According to GGA-PBE, α-tin(001) (Fd-3m) (5.0 Å film, hydrogen-capped) has an ionization potential of 5.45 eV.